First-principles data

(11-20)-oriented wurtzite copper hydride surface, 8.5 Å thin film
functional: DFT (LDA)
electron affinity χ: 4.08 eV

ordered Rb0.5K0.5MnCl3 (Cmmm)
functional: DD-r2SCANH
calculated energy gap: 5.38 eV

GaAl7P8 (P-42m)
functional: DD-r2SCANH
calculated maximum gap around the Fermi energy: 2.542 eV
calculated E_gap (HOMO-LUMO): 2.542 eV

(001)-oriented AgAu surface (Pmma), 5.0 Å thin film
functional: DFT (LDA)
remark: doubtful: it includes the strain energy of another functional's geometry
E_surf: 1.09 J m-2

(100)-oriented Ga2CuPtCa surface (P4/nmm), 6.4 Å thin film
functional: PET-OMat-S (machine-learned potential)
E_surf: 0.91 J m-2

(100)-oriented Sn2AgPdLa surface (P4/nmm), 9.1 Å thin film
functional: DFT-PBEsol
vacuum work function: 4.11 eV

In6P4AsSb (P3m1), Si_As, site fraction 1/4
functional: DFT (LDA)
remark: doubtful: the moment doesn't fit the electron count, so bands are partly filled on this k-mesh
M_tot per cell: 0.554 μB
maximum local spin moment: 0.093 μB

VZnO3 (Cmcm), Cl_O (4-fold site), site fraction 1/18
functional: DFT-PBEsol
ΔE_sub: 3.91 eV